amorphous mixed oxide of indium, gallium and zinc in the atomic proportions 3:1:2, Zn atom (bonded to 4 O at 1.93 to 2.03 Å), defect-free quenched configuration #2; r2SCAN with semicore states (remark: such values missed their lab check; a learned potential made the glass); electric quadrupole interaction constant C_Q(⁶⁷Zn) -12.7 MHz
amorphous mixed oxide of indium, gallium and zinc in the atomic proportions 1:3:2, Zn atom (bonded to 4 O; 3.44 Å from the defect) at interstitial H (charge -1; as H on metal; nearest metals Ga at 1.5 Å, Zn at 2.5 Å, In at 2.5 Å, Ga at 3.0 Å and Zn at 3.4 Å); HSE06 on r2SCAN geometries (remark: such values missed their lab check; a learned potential made the glass; usually not the lowest form at this charge); electric quadrupole interaction constant C_Q(⁶⁷Zn) 22.8 MHz
amorphous In-Ga-Zn oxide (In:Ga:Zn = 1:1:4), Zn atom (bonded to 4 O; 3.84 Å from the defect) at an O vacancy holding two H (charge 0; as two H on metals; the missing O was bonded to 1 Ga and 2 Zn; nearest metals Zn at 1.8 Å, Zn at 1.9 Å, Ga at 2.4 Å, Zn at 3.3 Å and Ga at 3.3 Å); HSE06 on r2SCAN geometries (remark: such values missed their lab check; a learned potential made the glass); electric quadrupole interaction constant C_Q(⁶⁷Zn) 16.9 MHz
amorphous In-Zn oxide (In:Zn = 1:5), Zn atom (bonded to 4 O; 2.43 Å from the defect) at interstitial H (charge -1; as a hydroxyl; nearest metals Zn at 2.4 Å, Zn at 2.4 Å, Zn at 2.6 Å, Zn at 2.8 Å and Zn at 2.9 Å); LAK on r2SCAN geometries (remark: such values missed their lab check; a learned potential made the glass; it may ionize in a larger cell; metals trap two of the electrons, and in HSE06 such forms are almost never as stable as charge +1; includes a lasting rearrangement of the glass); electric quadrupole interaction constant C_Q(⁶⁷Zn) 14.0 MHz
amorphous In-Ga-Zn oxide (In:Ga:Zn = 2:1:2), Zn atom (bonded to 3 O at 1.86 to 1.89 Å), defect-free, quenched sample 1; HSE06 on r2SCAN geometries (remark: such values missed their lab check; a learned potential made the glass); electric quadrupole interaction constant C_Q(⁶⁷Zn) 56.6 MHz
underdense amorphous InGaZnO4 of density 5.24 g/cm³, Zn atom (bonded to 4 O; 3.83 Å from the defect) at interstitial H (charge -1; as a hydroxyl; nearest metals Zn at 2.4 Å, Zn at 2.5 Å, Zn at 2.6 Å, In at 3.1 Å and Ga at 3.3 Å); HSE06 on r2SCAN geometries (remark: such values missed their lab check; a learned potential made the glass; metals trap two of the electrons, and in HSE06 such forms are almost never as stable as charge +1; includes a lasting rearrangement of the glass; the sign means little, as η is near 1); electric quadrupole interaction constant C_Q(⁶⁷Zn) 30.4 MHz
amorphous In-Ga-Zn oxide (In:Ga:Zn = 5:1:6), Zn atom (bonded to 4 O and 1 H; to 5 O without the defect; 1.77 Å from the defect) at interstitial H (charge -1; as H on metal; nearest metals Zn at 1.7 Å, Zn at 1.8 Å, In at 2.6 Å, In at 2.9 Å and Ga at 3.0 Å); LAK on r2SCAN geometries (remark: such values missed their lab check; a learned potential made the glass; usually not the lowest form at this charge); electric quadrupole interaction constant C_Q(⁶⁷Zn) 13.5 MHz
amorphous mixed oxide of indium, gallium and zinc in the atomic proportions 2:3:1, Zn atom (bonded to 4 O; 3.79 Å from the defect) at an O vacancy (charge 0; the missing O was bonded to 1 In and 2 Ga; nearest metals In at 1.4 Å, Ga at 2.0 Å, Ga at 2.5 Å, Zn at 3.5 Å and Ga at 3.5 Å); HSE06 on r2SCAN geometries (remark: such values missed their lab check; a learned potential made the glass); electric quadrupole interaction constant C_Q(⁶⁷Zn) 17.7 MHz
amorphous In-Ga-Zn oxide (In:Ga:Zn = 4:2:3), Zn atom (bonded to 4 O; 2.10 Å from the defect) at an O vacancy (charge +2; the missing O was bonded to 1 In, 1 Ga and 2 Zn; nearest metals Zn at 2.1 Å, In at 2.5 Å, Ga at 2.6 Å, Zn at 2.7 Å and Zn at 3.5 Å); HSE06 on r2SCAN geometries (remark: such values missed their lab check; a learned potential made the glass; includes a lasting rearrangement of the glass; the sign means little, as η is near 1); electric quadrupole interaction constant C_Q(⁶⁷Zn) -19.1 MHz
amorphous mixed oxide of indium, gallium and zinc in the atomic proportions 1:1:2, Zn atom (bonded to 4 O; 3.73 Å from the defect) at an O vacancy holding two H (charge +2; as one H on metal and a hydroxyl; the missing O was bonded to 3 In and 1 Zn; nearest metals Zn at 1.9 Å, In at 2.0 Å, In at 2.3 Å, In at 2.9 Å and Zn at 3.7 Å); r2SCAN meta-GGA (remark: such values missed their lab check; a learned potential made the glass); electric quadrupole interaction constant C_Q(⁶⁷Zn) -36.6 MHz; quadrupolar asymmetry parameter η_Q 0.69
amorphous mixed oxide of indium, gallium and zinc in the atomic proportions 2:1:3, Zn atom (bonded to 4 O and 1 H; to 4 O without the defect; 1.86 Å from the defect) at interstitial H (charge -1; as H on metal; nearest metals Zn at 1.6 Å, Zn at 1.9 Å, Zn at 2.1 Å, Zn at 2.3 Å and Zn at 3.0 Å); LAK on r2SCAN geometries (remark: such values missed their lab check; a learned potential made the glass; usually not the lowest form at this charge); electric quadrupole interaction constant C_Q(⁶⁷Zn) 16.0 MHz
amorphous mixed oxide of indium, gallium and zinc in the atomic proportions 1:3:6, Zn atom (bonded to 4 O; 3.97 Å from the defect) at an O vacancy holding one H (charge +1; as H on metal; the missing O was bonded to 1 Ga and 3 Zn; nearest metals Ga at 1.7 Å, Zn at 2.1 Å, Zn at 2.4 Å, Zn at 2.8 Å and Zn at 3.3 Å); r2SCAN meta-GGA (remark: such values missed their lab check; a learned potential made the glass; the sign means little, as η is near 1); electric quadrupole interaction constant C_Q(⁶⁷Zn) 31.3 MHz; quadrupolar asymmetry parameter η_Q 0.93
amorphous In-Zn oxide (In:Zn = 1:1), Zn atom (bonded to 4 O; 3.19 Å from the defect) at interstitial H (charge +1; as a hydroxyl; nearest metals Zn at 2.3 Å, Zn at 2.5 Å, In at 2.6 Å, Zn at 2.9 Å and In at 2.9 Å); LAK on r2SCAN geometries (remark: such values missed their lab check; a learned potential made the glass); electric quadrupole interaction constant C_Q(⁶⁷Zn) 13.7 MHz
In-Zn-O in the amorphous phase (In:Zn at. ratio 1:2), Zn atom (neighbours O at 1.92, 1.97, 1.97 and 2.22 Å; nearest metal Zn at 2.59 Å; 3.13 Å from the defect) at interstitial H (charge +1; as a hydroxyl; nearest metals Zn at 2.5 Å, Zn at 2.5 Å, In at 2.7 Å, In at 2.9 Å and Zn at 3.1 Å); r2SCAN meta-GGA (remark: such values missed their lab check; a learned potential made the glass; includes a lasting rearrangement of the glass); electric quadrupole interaction constant C_Q(⁶⁷Zn) 25.8 MHz; quadrupolar asymmetry parameter η_Q 0.77
Ga-Zn-O in the amorphous phase (Ga:Zn at. ratio 1:2), Zn atom (bonded to 5 O; to 4 O without the defect; 2.55 Å from the defect) at interstitial H (charge +1; as a hydroxyl; nearest metals Zn at 2.5 Å, Zn at 2.5 Å, Zn at 2.7 Å, Zn at 2.9 Å and Zn at 3.2 Å); r2SCAN meta-GGA (remark: such values missed their lab check; a learned potential made the glass; includes a lasting rearrangement of the glass); electric quadrupole interaction constant C_Q(⁶⁷Zn) -18.5 MHz; quadrupolar asymmetry parameter η_Q 0.33
amorphous mixed oxide of indium, gallium and zinc in the atomic proportions 2:1:1, Zn atom (bonded to 4 O; 2.95 Å from the defect) at an O vacancy holding one H (charge +1; as H on metal; the missing O was bonded to 2 In, 1 Ga and 1 Zn; nearest metals In at 2.1 Å, Zn at 2.2 Å, In at 2.2 Å, Ga at 2.5 Å and Zn at 3.0 Å); HSE06 on r2SCAN geometries (remark: such values missed their lab check; a learned potential made the glass); electric quadrupole interaction constant C_Q(⁶⁷Zn) 23.2 MHz
Ga-Zn-O in the amorphous phase (Ga:Zn at. ratio 1:5), Zn atom (bonded to 3 O; 3.83 Å from the defect) at an O vacancy (charge 0; the missing O was bonded to 4 Zn; nearest metals Zn at 1.6 Å, Zn at 1.7 Å, Zn at 1.7 Å, Zn at 1.9 Å and Zn at 3.7 Å); HSE06 on r2SCAN geometries (remark: such values missed their lab check; a learned potential made the glass); electric quadrupole interaction constant C_Q(⁶⁷Zn) 59.2 MHz
In-Zn-O in the amorphous phase (In:Zn at. ratio 1:3), Zn atom (bonded to 3 O and 1 H; to 4 O without the defect; 1.68 Å from the defect) at an O vacancy holding one H (charge -1; as H on metal; the missing O was bonded to 4 Zn; nearest metals Zn at 1.3 Å, Zn at 1.7 Å, Zn at 1.7 Å, Zn at 2.8 Å and In at 3.3 Å); LAK on r2SCAN geometries (remark: such values missed their lab check; a learned potential made the glass; it may ionize in a larger cell; metals trap two of the electrons, and in HSE06 such forms are almost never as stable as charge +1; includes a lasting rearrangement of the glass); electric quadrupole interaction constant C_Q(⁶⁷Zn) 10.2 MHz